Simulation summary

With DFT-HSE06, we obtain for Nb1 S8 Se2 W4 (space group Cm) a density of states within about 0.4 eV of the Fermi level of 0.187 states/eV per atom.
Calculations on As_Sn in K2 Nb1 O6 Sn1 (space group Fm-3m) (substituted fraction x = 1/4) with DFT-PBEsol yield a substitution energy of 0.42 eV.
With DFT-r2SCAN, we obtain for a (11-20)-oriented surface of MAX-phase Ti2GaC (7.6 Å thick) a calculated band gap of 0.00 eV.
With HSE03, we obtain for a (100)-oriented surface of P1 Sc5 Se4 (space group I4/m) (17.0 Å thick) a density of states within about 0.2 eV of the Fermi level of 0.505 states/eV per atom.